- CdLi2 (P6222): DFT (r2SCAN) magnetic moment per atom 0.00 μB per atom
- Sc2Fe3Co (P4332): DFT (r2SCAN) magnetic moment per atom 1.12 μB per atom
- AlGe3O8 (Cmmm): r2SCAN+rVV10 magnetic moment per atom 0.00 μB per atom
- MoTiZnO6 (R3): hybrid DFT (HSE06) magnetic moment per atom 0.00 μB per atom